Calculated properties

Li6CuGa2 [R-3m] by derived from VASP (r2SCAN) and from the RPA on formation and cohesion (on r2SCAN's orbitals) → disagreement between the RPA's formation energy and the functional's 0.007 eV per atom
manganese nitride (Mn$_3$N) [P6$_3$22] by r2SCAN → lead of the best altermagnetic order over the best other -52.3 meV per magnetic atom
calcium zirconium sulfide (Ca$_6$ZrS$_8$) [Fm$\bar{3}$m], (210) surface by r2SCAN → surface energy 0.79 J/m²
zirconium titanium nitride (ZrTi$_5$N$_6$) [C2/m] by PBEsol+DMFT at 600 K with a fixed double counting, paramagnetic → paramagnet's gap by DMFT 0.0 eV, mass enhancement by DMFT 1.20, electronic heat capacity coefficient γ by DMFT, per formula unit 13.4 mJ/(mol K²), largest instantaneous local moment along one axis by DMFT 1.46 μB, paramagnet's largest lasting local moment along one axis by DMFT 0.10 μB
chalcopyrite CuGaS$_2$ by r2SCAN → bulk modulus 86 GPa, shear modulus 39 GPa, Young's modulus 102.6 GPa [experiment: bulk modulus = 94 GPa (chalcopyrite)]
ScCo2Sn [Fm-3m] by r2SCAN → shear modulus 88 GPa, Young's modulus 213 GPa
rubidium sodium aluminum oxide (Rb$_2$NaAlO$_3$) [P$\bar{1}$] by r2SCAN+rVV10 → volume 16.9 Å³ per atom
KYO2 [R-3m] by r2SCAN → energy of formation -3.02 eV per atom
rubidium scandium fluoride (RbSc$_2$F$_7$) [Cmmm] by r2SCAN → volume 14.3 Å³ per atom
manganese cobalt boride (Mn$_2$Co$_{21}$B$_6$) [Fm$\bar{3}$m] by r2SCAN → volume 9.7 Å³ per atom
zinc blende CdTe [F$\bar{4}$3m], spin polarisation off by r2SCAN+rVV10 → calculated band gap 1.17 eV [experiment: CdTe (F-43m): band gap = 1.44 eV (298 K)]
inverse perovskite Nd$_3$SnN by r2SCAN → shear modulus 54 GPa, Young's modulus 133 GPa
palladium chromium titanium oxide (PdCrTiO$_6$) [P4$_2$nm] by r2SCAN+U → shear modulus 88 GPa, Young's modulus 234 GPa
Sb$_2$C$_4$O$_5$F$_{12}$ [C2/c] by r2SCAN+D4 → bulk modulus 10 GPa
BaMn2Ge2 [I4/mmm], (104) surface by r2SCAN → surface energy 0.86 J/m²
Ag-Al compound AgAl$_4$ [R$\bar{3}$m] by r2SCAN → tensile strain at the peak stress 20 %, ideal tensile strength along c 11.3 GPa
InSbTe$_3$ [R3m] by r2SCAN+rVV10 → bulk modulus 30 GPa
CuC$_2$N$_2$H$_{10}$Cl$_4$ [P2$_1$/c] by a test of r2SCAN+rVV10's magnetic order (no splitting calculated) (remark: not an altermagnet) → mean altermagnetic splitting in HSE06 0.000 eV
tetragonal ZrOS [P4/nmm] by G₀W₀@r2SCAN → least direct gap by G0W0 from r2SCAN 1.85 eV, excess of the least direct gap over the band gap by G0W0 from r2SCAN 0.00 eV
Sc-Co-Ni compound Sc$_4$CoNi$_2$ [I4/mmm] by r2SCAN → largest atomic moment 1.35 μB, magnetisation 0.16 T, size of the spin polarisation at Fermi level 32 %, lead of parallel spins over the best other order 17 meV per magnetic atom
strontium niobium oxide (SrNb$_2$O$_4$) [Pbcm] by r2SCAN → bulk modulus 160 GPa
NaGaSi2O6 [C2/c] by r2SCAN → net moment 0.00 μB per atom
Ta-Fe-Ni-Pt compound Ta$_3$Fe$_7$NiPt [P3m1] by r2SCAN+DMFT at 600 K with a fixed double counting, paramagnetic → paramagnet's gap by DMFT 0.0 eV, largest instantaneous local moment along one axis by DMFT 1.97 μB, lasting local moment by DMFT 0.85 μB
lithium magnesium chloride (Li$_2$Mg$_3$Cl$_8$) [C2/m] by r2SCAN → shear modulus 13 GPa, Young's modulus 33 GPa
CsSr2Nb3O10 [P4/mmm] by GW (G₀W₀@r2SCAN) → calculated band gap 3.36 eV
Cd$_3$Zn$_2$TeSe$_4$ [P1] by HSE06+D3 → calculated least direct gap 1.81 eV, calculated band gap with spin-orbit coupling 1.65 eV, density 5.75 g/cm³, energy above competing phases 18 meV/atom
Co-Ga-Al compound Co$_2$GaAl [Fm$\bar{3}$m], (210) surface by r2SCAN → surface energy 2.28 J/m²
Ca3TeO6 [R-3] by r2SCAN → volume 14.1 Å³ per atom
Ca3N2 [Ia-3] by HSE06 → calculated band gap 2.05 eV [experiment: band gap = 1.55 eV (α, anti-bixbyite)]
Zn2TeSe [R3m] by GW (G₀W₀@HSE06) → calculated band gap 2.02 eV [experiment: ZnSe0.5Te0.5 (alloy, F-43m): band gap = 2.3 eV]
thorium nickel phosphide (ThNi$_5$P$_2$) [Immm], (101) surface, spin polarisation off by r2SCAN → surface energy 1.68 J/m²
Y-Mg-Au compound YMgAu [P$\bar{6}$2m] by r2SCAN → calculated band gap 0.00 eV